non-crystalline InGaZnO₄, O atom (bonded to 2 In and 1 Zn; 3.42 Å from the defect) at interstitial H (charge -1; as H on metal; nearest metals Zn at 1.8 Å, In at 2.0 Å, Ga at 2.8 Å, Ga at 3.1 Å and In at 3.2 Å)
functional: DFT (r2SCAN)
remark: not checked against measurements; a learned potential made the glass; usually not the lowest form at this charge; without the cell's charged background, about 0.2 eV higher per unit of positive charge; with the core hole its sign may differ
initial-state oxygen 1s core-electron binding energy minus its mean value in the film without defects: -0.15 eV
change in the atom's initial-state O 1s binding energy on introducing the defect: 0.07 eV